Formula  Space group  Case  Theory  Remark  Result
HfO2 + 6.25 at.% Sc (cation basis), orthorhombic Pbca, antipolar, with 1.56% of O sites empty to balance the dopant charge  -  lattice-matched to the polar phase's (001) plane under +3% biaxial strain, own minimum-energy orientation, cation disorder from a single Hf30Sc2O63 SQS  HSE06 on r2SCAN+rVV10 geometries  not checked against measurements  highest occupied energy level vs. that of the ferroelectric Pca2_1 film, aligned on the anions -0.01 eV; E_CBM − E_CBM(polar Pca21 film), aligned at the anions 0.07 eV
amorphous In-Zn oxide (In:Zn = 1:2)  -  Zn atom (bonded to 4 O at 1.96 to 2.06 Å), defect-free, quenched sample 3  r2SCAN  such values missed their lab check; a learned potential made the glass; the sign means little, as η is near 1  QCC C_Q for Zn-67 11.6 MHz; electric-field-gradient (EFG) asymmetry η 0.93
tetragonal PbTiO3  P4mm  interstitial Cl  HSE06  a lower state may be missing; the guest may have taken a host atom's site; a charge may not be stable; a further charge may be stable; this method missed its lab check  highest stable charge q 3 e
bare Al(111)  -  surface Al atom (bonded to 6 Al, and to C of the adsorbate; 0.6 Å above the adsorbate-free surface's top heavy atom; one of 2 alike) beside the adsorbed product of the step AlMe2* → AlMe* + Me* (earlier: AlMe3 monomer dissociates at its bond to Me), coverage 0.91 per nm²  RPBE ΔSCF on r2SCAN+rVV10 geometries  its lab check passed, but had no case like this; the product may have lower forms  binding energy of the Al 2p3/2 photoemission line (zero at the Fermi level, calibrated using one measured line) 72.65 eV; Al 2p3/2 BE shift from the substrate signal 0.01 eV
Ti2AlC  P63/mmc  La migration by the vacancy mechanism, on Al's site, paired with a vacancy of Al  r2SCAN  this method missed its lab check  activation energy of diffusion at a fixed vacancy concentration 0.27 eV
a-HfO2 on a-In3GaZn2O8  -  Hf atom (bonded to 5 O at 1.90 to 2.12 Å; 2.2 Å from the defect's centre; 1.6 Å into the amorphous HfO2 from the interface) at an O vacancy (charge +2; 0.5 Å into the amorphous In3GaZn2O8 from the interface) in a stack  PBEsol ΔSCF on HSE06 geometries  atoms' shifts narrowly missed their lab check; one small model of the interface; includes a wider rearrangement of the stack; the frozen core made Hf's shifts 21% too large in test molecules  Hf 4f BE shift vs. the same atom without the defect 0.52 eV; Hf 4f chemical shift due to initial-state effects, relative to the same atom in the defect-free system 0.50 eV; final-state component of the Hf 4f CLS vs. the same atom in the defect-free cell 0.02 eV
intermetallic Al2Sc  Fd-3m  isolated 1.07 nm thick (100) slab, 11 atomic layers, Al-terminated on both faces, 300 K, current along the less conductive in-plane <110> axis, projected onto atomic spheres  r2SCAN  -  layer-resolved ballistic conductance fraction (layer 1 from the top, Al plane) 6.9 %; layer-resolved ballistic conductance fraction (layer 2 from the top, Sc plane) 24.0 %; layer-resolved ballistic conductance fraction (layer 3 from the top, Al plane) 3.2 %; layer-resolved ballistic conductance fraction (layer 4 from the top, Sc plane) 14.6 %; layer-resolved ballistic conductance fraction (layer 5 from the top, Al plane) 3.3 %; layer-resolved ballistic conductance fraction (layer 6 from the top, Sc plane) 13.9 %
single-silanol-terminated (101) surface of α-cristobalite SiO2 with a hydroxyl density of 4.9 nm⁻²  -  etch step (*O)2HfF2 + HF(g) → (*O)HfF3 + *OH (HF breaking the Hf-O back bond; once the site has reacted with 1 HF; Hf in place of the reacting Si atom; the site also has a dative bond to *OH), 1.63 nm² supercell  RPBE//r2SCAN+rVV10  not checked against measurements; the path runs on past a lower adduct  ΔE_rxn from isolated reactants to product -0.12 eV